{"formula": "monoclinic W2Sc2C3(110) surface", "sg": "C2/m", "case": "9.1 Å thick film", "xc": "WC", "remark": "doubtful: it includes the strain energy of another functional's geometry", "surface energy per unit area [J m-2]": 2.65}
{"formula": "GaAlBi2", "sg": "I-42d", "case": "(110) surface, 4.5 Å film", "xc": "DFT-LDA", "remark": "doubtful: it includes the strain energy of another functional's geometry", "surface energy per unit area [J m-2]": 0.48}
{"formula": "InSn", "sg": "Pmmn", "case": "(001) surface, 20.1 Å film", "xc": "GGA-PBEsol", "surface energy per unit area [J m-2]": 0.46}
{"formula": "tetragonal PbCaBa(001) surface", "sg": "P4/nmm", "case": "8.4 Å thick film", "xc": "MACE-MPA-0+D3(BJ) (machine-learned potential)", "surface energy per unit area [J m-2]": 0.36}
{"formula": "CrAl3", "sg": "P63/mmc", "case": "(0001) surface, 4.5 Å film", "xc": "WC", "remark": "doubtful: it includes the strain energy of another functional's geometry", "surface energy per unit area [J m-2]": 1.32}
{"formula": "trigonal Ni2Pt7(11-20) surface", "sg": "P-31m", "case": "7.1 Å thick film", "xc": "GGA-PBEsol", "surface energy per unit area [J m-2]": 2.19}
{"formula": "GaBAs2", "sg": "P3m1", "case": "(11-20) surface, 7.3 Å film", "xc": "PET-OMat-S+D3(BJ) (machine-learned potential)", "surface energy per unit area [J m-2]": 0.65}
{"formula": "monoclinic AlAuMgCa(001) surface", "sg": "C2/m", "case": "7.6 Å thick film", "xc": "HSE12s", "remark": "doubtful: it includes the strain energy of another functional's geometry", "surface energy per unit area [J m-2]": 0.91}
{"formula": "tetragonal Zn4NiMg5(110) surface", "sg": "P4/mmm", "case": "6.7 Å thick film", "xc": "PET-OMat-S (machine-learned potential)", "remark": "doubtful: the cells may differ in a second way, such as a distortion that only some of them made, so their differences needn't come from the stated change", "surface energy per unit area [J m-2]": 0.74}
{"formula": "Ag2Al", "sg": "C2/c", "case": "(001) surface, 11.5 Å film", "xc": "PET-OMat-S (machine-learned potential)", "surface energy per unit area [J m-2]": 0.74}
{"formula": "tetragonal MgK2H4(001) surface", "sg": "I4/mmm", "case": "6.7 Å thick film", "xc": "HSE", "surface energy per unit area [J m-2]": 0.12}
{"formula": "orthorhombic PtGeTe(010) surface", "sg": "Pca2_1", "case": "6.3 Å thick film", "xc": "r2SCAN+rVV10", "remark": "doubtful: it includes the strain energy of another functional's geometry", "surface energy per unit area [J m-2]": 0.71}